DFT results

According to r2SCAN meta-GGA, Y<sub>4</sub>ZnGe<sub>3</sub> (Pmm2) has a number of electrons in occupied 4d states per Y atom of 2.1, an occupied Y 4d band center relative to the Fermi level of -1.89 eV, a number of electrons in occupied 3d states per Zn atom of 9.9, an occupied Zn 3d band center relative to the Fermi level of -7.22 eV, a number of electrons in occupied 4s states per Ge atom of 1.4 and an occupied Ge 4s band center relative to the Fermi level of -8.70 eV. At the r2SCAN+rVV10 shifted to the HSE06 gap level, ScTaS<sub>4</sub> (C2/m) shows a static refractive index n(0) of 3.29, an electronic part of the relative permittivity (ε<sub>el</sub>) of 10.9, an index of refraction n for 589 nm light of 4.18, a Δn (long-wavelength limit) of 0.759, a Δn at 589 nm of 1.128 and a direct optical absorption onset E<sub>onset</sub> at 1 μm⁻¹ of 0.68 eV.